DFT results

Crystal, Space group, Theory, Result
hexagonal Cu6AuSn, #187, DFT (r2SCAN), ρλ figure of merit along the worst transport axis 13.9 ×10⁻¹⁶ Ω m²
monoclinic BaBi2Mo4O16, #15, r2SCAN shifted to the HSE06 gap + spin-orbit coupling, refractive index along the b axis at 589 nm 2.30; refractive index at 589 nm at 20° to the c axis 2.31; refractive index at 589 nm for light polarized at 21° to a 2.36